Computed values

PBEsol ΔSCF on r2SCAN geometries gives a rhenium dopant on a tungsten site (Re_W) in 2H-tungsten(IV) selenide (2H polytype, at the measured lattice, charge +1, atom: Se with 1 Re at 2.51 Å and 2 W at 2.52 Å, 2.5 Å from the defect) (remark: such values missed their lab check, which had only other elements) a core-level Se 3d binding-energy shift (relative to the perfect crystal) of 0.56 eV.
PBEsol ΔSCF on r2SCAN geometries predicts that the boron-selenium pair (B_Si–Se_Si) in diamond cubic elemental silicon (Fd3̄m, no. 227) (charge +1, atom: Se with 1 B at 2.46 Å and 3 Si at 2.50 Å, part of the defect) (remark: such values missed their lab check, which had only other elements; one k-point can split like atoms by about 0.3 eV; less sure, as charge may have moved towards the hole) has a core-level Se 3d binding-energy shift (relative to Se on Si's site at charge 0) of 0.79 eV.